DFT-PBEsol gives ZrHfSi2S8 (space group I-4m2, #119) a harmonic mean of the directional hole effective masses of 0.964 mₑ, a Voigt–Reuss–Hill shear modulus of 43.81 GPa, a Young's modulus E in the Hill approximation of 113.3 GPa, a second-order elastic constant C11 of 154.5 GPa and a second-order elastic constant C12 of 31.20 GPa. DFT-PBEsol gives PtCrRb4F12 (space group R-3m, #166) (remark: doubtful: it includes the strain energy of another functional's geometry) an enthalpy of formation of -2.47 eV atom⁻¹. PET-OMat-S (machine-learned potential) gives Ni2Co4Fe3Ge3 (space group P-3m1, #164) an enthalpy of formation of -0.14 eV atom⁻¹. PBE+D3(BJ) predicts that bismuth antimonate (BiSbO4) (space group P2_1/c, #14) ((001) biaxial strain, ε∥ = -4.5%, ε⊥ = 0) has a harmonic mean of the directional hole effective masses of 1.258 mₑ.